DFT results

compound & symmetry & theory & remark & enthalpy of mixing ΔH$_{mix}$ from the Cc end members MgBe$_{2}$Se$_{3}$ and MgBe$_{2}$S$_{3}$ [meV per atom] \\
\hline
MgBe$_{2}$SeS$_{2}$ & Cc & r2SCAN+D4 & doubtful: it includes the strain energy of another functional's geometry & 3.498 \\